Cl2 adsorption on Si(100)-2×1 with a single F on each atom of every dimer (coverage 0.85 per nm², reacted: split into 2 × Cl (on Si), 1 Cl-Cl bond opened) was studied in RPBE-D3//r2SCAN+rVV10 (remark: not checked against measurements; other products may be lower), where its reactive adsorption energy from the gas (negative if exothermic) equals -3.28 eV. CF on an initially clean (110) surface of RuAl (coverage 1.00 per nm², reacted: split into C (on Al and Ru) and F (on Al and Ru), 1 C-F bond opened) was studied in vdW-DF2 (remark: the same calculation in r2SCAN+rVV10 missed its lab check; other products may be lower), where its reactive adsorption energy from the gas (negative if exothermic) equals -5.54 eV. adsorbed C2H4 on amorphous SiO2 at an OH coverage of 4.1 groups per nm² (coverage 0.69 per nm², reacted: 1 of its C on 1 Si, 1 of its C on 1 O, inserted into a surface bond, and in the surface 1 Si-O bond opened) was studied in r2SCAN+rVV10 (remark: this method missed its lab check; one small patch, and a learned potential made the glass; the surface is metastable, as it has a lower form; other products may be lower), where its reactive adsorption energy from the gas (negative if exothermic) equals -0.50 eV. Within rev-vdW-DF2//r2SCAN+rVV10, ZnEt2 adsorbed on bare bixbyite In2O3(111) (coverage 0.56 per nm², reacted: split into ZnC2H5 (on O) and C2H5 (on O), 1 Zn-C bond opened) (remark: not checked against measurements; electrons probably enter the slab's conduction band, so it's sensitive to the cell and method; other products may be lower) is found to have a reactive adsorption energy from the gas (negative if exothermic) of -2.76 eV. Within rev-vdW-DF2, Ru(0001) with adsorbed GaCl3 and no other surface species or termination layer (coverage 0.99 per nm², reacted: split into GaCl (on Ru) and 2 × Cl (on Ru), 2 Ga-Cl bonds opened) (remark: the same calculation in r2SCAN+rVV10 missed its lab check; counts from the monomer, though the vapour can be largely dimers; other products may be lower) is found to have a reactive adsorption energy from the gas (negative if exothermic) of -4.18 eV. atomic O on the H-terminated Ge(111) surface, with every outermost Ge atom capped by one H (coverage 0.80 per nm², reacted: OH (with H from the surface, on Ge)) was studied in r2SCAN+rVV10 (remark: not checked against measurements; other products may be lower), where its reactive adsorption energy from the gas (negative if exothermic) equals -5.36 eV. Within ωB97M-V//r2SCAN+rVV10, F2 on the AlN(0001) surface with 3/4 ML NH2 and 1/4 ML NH3 on the top Al atoms (coverage 1.00 per nm², reacted: split into HF (with H from the surface, unbound) and F (on Al), 1 F-F bond opened) (remark: not checked against measurements; the slab has an unscreened polarization field) is found to have a reactive adsorption energy from the gas (negative if exothermic) of -5.41 eV. Within r2SCAN+rVV10, HCl adsorbed on amorphous Al2O3 with 7.2 OH per nm² (coverage 0.90 per nm², reacted: split into Cl (on Al) and H (on O), 1 Cl-H bond opened) (remark: not checked against measurements; one small patch, and a learned potential made the glass; the surface is metastable, as it has a lower form; other products may be lower) is found to have a reactive adsorption energy from the gas (negative if exothermic) of -1.43 eV. Within rev-vdW-DF2//r2SCAN+rVV10, dicobalt hexacarbonyl tert-butylacetylene adsorbed on bare monoclinic HfO2(-111) (coverage 0.76 per nm², reacted: 3 of its O on 1 Hf, 1 of its Co on 1 O, rearranged, and in the adsorbate 1 Co-C bond opened and 1 C-C and 2 Co-C bonds formed) (remark: not checked against measurements; other products may be lower) is found to have a reactive adsorption energy from the gas (negative if exothermic) of -1.77 eV. Within HSE06-D3//r2SCAN+rVV10, AlMe3 adsorbed on fluorinated rutile TiO2(110), with 5.2 terminal F and 5.2 bridging F per nm² (coverage 0.87 per nm², reacted: split into AlCH3 (on F and O) and C2H6 (unbound), 2 Al-C bonds opened and 1 C-C bond formed) (remark: not checked against measurements; depends on the slab's thickness; counts from the monomer, though the vapour can be largely dimers; the surface is metastable, as it has a lower form; other products may be lower) is found to have a reactive adsorption energy from the gas (negative if exothermic) of -4.33 eV. Within r2SCAN+rVV10, CF2 adsorption on Si0.5Ge0.5(100), each dimer OH-terminated at Si and H-terminated at Ge, in an alternating (zigzag) arrangement along the row (coverage 0.82 per nm², reacted: its C on 1 Ge and 1 Si, inserted into a surface bond, and in the surface 1 Ge-Si bond opened) (remark: not checked against measurements; one random arrangement of the alloy; other products may be lower) is found to have a reactive adsorption energy from the gas (negative if exothermic) of -2.59 eV. Within r2SCAN+rVV10, AlCl3 adsorbed on GaN(0001), F-terminated at θ = 3/4 with respect to top Ga (coverage 0.95 per nm², reacted: split into AlCl2 (on F and Ga) and Cl (on Ga), 1 Al-Cl bond opened) (remark: not checked against measurements; the slab has an unscreened polarization field; counts from the monomer, though the vapour can be largely dimers; other products may be lower) is found to have a reactive adsorption energy from the gas (negative if exothermic) of -3.83 eV.